Benchmark for NaFeF4 (P21/c)

Néel temperature
- lab: 111.5 K (powder, Mössbauer spectroscopy)
- calculated, r2SCAN+U: 110 K